Simulation summary

Compound  Case  Method  Remark  Initial-state gallium 1s core-electron binding energy minus its mean value in the film without defects [eV]  Change in the atom's initial-state Ga 1s binding energy on introducing the defect [eV]
low-density a-InGaZnO₄ (ρ = 5.53 g/cm³)  Ga atom (neighbours O at 1.80, 1.85 and 1.96 Å; H at 1.56 Å; nearest metal Zn at 2.81 Å; 1.56 Å from the defect) at interstitial H (charge -1; as H on metal; nearest metals Ga at 1.6 Å, In at 2.5 Å, In at 2.5 Å, Zn at 2.6 Å and Ga at 2.6 Å)  r2SCAN  not checked against measurements; a learned potential made the glass; usually not the lowest form at this charge; without the cell's charged background, about 0.2 eV higher per unit of positive charge; with the core hole its sign may differ  -0.23  -0.56